{"formula": "[Ba(C5H7O2)(H2O)6]⁺ dissolved in water", "case": "dodecahedral, singlet, ligand bound by 2 carbonyl O; ligand, in any protonation state: acetylacetonate", "xc": "B3LYP-D4/C-PCM with 12 explicit outer waters", "mean bond length from Ba to the ligand's carbonyl O [Å]": 2.748, "mean barium–oxygen distance for inner-sphere water ligands [angstrom]": 2.877, "number of hydrogen bonds accepted from the solute by outer-shell water molecules": 10, "number of hydrogen bonds accepted from outer-sphere water molecules": 7}